* (101)-oriented tetragonal Cr2Rh3Zn surface (space group P4/mmm), 11.3 Å slab: optB86b-vdW (remark: doubtful: it includes the strain energy of another functional's geometry) surface energy σ 2.3 J/m^2
* SnGeBi2Se5 (space group Cm), (010) surface, 5.8 Å film: HISS+SOC (remark: doubtful: it includes the strain energy of another functional's geometry) surface energy σ 0.1 J/m^2
* (010)-oriented orthorhombic YNiGa surface (space group Pnma), 6.4 Å slab: HSE12 (remark: doubtful: it includes the strain energy of another functional's geometry) surface energy σ 1.5 J/m^2
* (010)-oriented monoclinic Ag3Zn2F8 surface (space group C2/m), 9.6 Å slab: HSE12s (remark: doubtful: it includes the strain energy of another functional's geometry) surface energy σ 0.2 J/m^2
* PtTe (space group P63/mmc), (10-10) surface, 3.7 Å film: r2SCAN surface energy σ 0.3 J/m^2
* (110)-oriented orthorhombic Zn2CdS3 surface (space group Cmc21), 17.5 Å slab: LDA (remark: doubtful: it includes the strain energy of another functional's geometry) surface energy σ 0.6 J/m^2
* (100)-oriented tetragonal V8Au surface (space group I4/mmm), 4.4 Å slab: HISS (remark: doubtful: it includes the strain energy of another functional's geometry) surface energy σ 2.9 J/m^2
* TiTa5 (space group P21/m), (100) surface, 10.7 Å film: HISS (remark: doubtful: it includes the strain energy of another functional's geometry) surface energy σ 3.1 J/m^2
* HfNbCS (space group P-6m2), (11-20) surface, 5.0 Å film: PET-OMat-S (machine-learned potential) surface energy σ 2.0 J/m^2
* MnB4 (space group Pnnm), (010) surface, 13.3 Å film: r2SCAN (remark: doubtful) surface energy σ 4.0 J/m^2
* (11-20)-oriented trigonal TiSiC2 surface (space group P3m1), 6.5 Å slab: PBEsol surface energy σ 2.1 J/m^2
* (001)-oriented orthorhombic MoCo2 surface (space group Cmcm), 8.2 Å slab: HSE06 (remark: doubtful: it includes the strain energy of another functional's geometry) surface energy σ 0.4 J/m^2
* InGaP2 (space group Pmc21), (110) surface, 10.3 Å film: PET-MAD-S 1.6 (machine-learned potential) surface energy σ 0.7 J/m^2
* orthorhombic barium zinc oxide (BaZnO2) (space group Pna21), (010) facet, 3.7 Å slab: r2SCAN surface energy σ 0.5 J/m^2
* (100)-oriented tetragonal LiAgSO4 surface (space group I-4), 12.7 Å slab: HSE06 surface energy σ 0.3 J/m^2
* (100)-oriented orthorhombic SrCaHgP2 surface (space group Cmc21), 8.5 Å slab: vdW-DF-C09 (remark: doubtful: it includes the strain energy of another functional's geometry) surface energy σ 1.3 J/m^2
* (100)-oriented tetragonal Ta4Nb5 surface (space group I4/mmm), 19.7 Å slab: HSE06 (remark: doubtful: it includes the strain energy of another functional's geometry) surface energy σ 2.5 J/m^2
* Cu2FeSnS4 (space group I-42m), (100) surface, 13.5 Å film: HSE06 (remark: not the ground state; doubtful: it includes the strain energy of another functional's geometry) surface energy σ 0.9 J/m^2
* (11-20)-oriented rhombohedral RbNaHg2Br6 surface (space group R-3), 10.7 Å slab: r2SCAN (remark: doubtful: it includes the strain energy of another functional's geometry) surface energy σ 0.1 J/m^2
* (001)-oriented orthorhombic ZnSi2O5 surface (space group Cmcm), 4.9 Å slab: MACE-MPA-0+D3(BJ) (machine-learned potential) surface energy σ 0.9 J/m^2
* In3Al2N3P2 (space group Cm), (010) surface, 3.6 Å film: r2SCAN surface energy σ 0.7 J/m^2
* NiAuSn6 (space group C2/m), (110) surface, 9.9 Å film: optPBE-vdW (remark: doubtful: it includes the strain energy of another functional's geometry) surface energy σ 0.6 J/m^2
* (110)-oriented tetragonal Y3Te2Se surface (space group I4/mmm), 5.9 Å slab: PET-MAD-S 1.6 (machine-learned potential) surface energy σ 0.3 J/m^2
* (10-11)-oriented rhombohedral Rh3In4 surface (space group R-3m), 11.5 Å slab: SCAN+rVV10 (remark: doubtful: it includes the strain energy of another functional's geometry) surface energy σ 1.6 J/m^2
* (11-20)-oriented rhombohedral Mg2Pb3S4Se surface (space group R-3m), 8.0 Å slab: PET-MAD-S 1.6 (machine-learned potential) (remark: doubtful: the cells may differ in a second way, such as a distortion that only some of them made, so their differences needn't come from the stated change) surface energy σ 0.4 J/m^2
* (010)-oriented monoclinic Ge5S2Se2Te surface (space group Cm), 3.9 Å slab: MACE-MPA-0 (machine-learned potential) surface energy σ 0.2 J/m^2
* (100)-oriented tetragonal CaScSe2 surface (space group P4/nmm), 9.9 Å slab: r2SCAN surface energy σ 0.9 J/m^2
* (010)-oriented orthorhombic Ir5RhAl6 surface (space group Cmmm), 12.7 Å slab: HISS (remark: doubtful: it includes the strain energy of another functional's geometry) surface energy σ 2.2 J/m^2
* (11-20)-oriented hexagonal YbZnSn surface (space group P63mc), 9.2 Å slab: r2SCAN surface energy σ 1.1 J/m^2
* (001)-oriented monoclinic Mg2Pd2Ga3 surface (space group C2/m), 12.4 Å slab: MACE-MPA-0 (machine-learned potential) surface energy σ 1.0 J/m^2
* NiZnAl4 (space group I41/amd), (110) surface, 8.2 Å film: PBEsol surface energy σ 1.4 J/m^2
* (100)-oriented tetragonal TiPtAuCu surface (space group I-4m2), 11.7 Å slab: HSE06 (remark: doubtful: it includes the strain energy of another functional's geometry) surface energy σ 1.9 J/m^2